DFT results

We ran DFT (r2SCAN) on RbCrH3 [P63/mmc] and found that its ρ is 2.81 g cm⁻³, its energy of cohesion is 2.40 eV/atom and its DOS at E_F is 0.08 per eV per atom.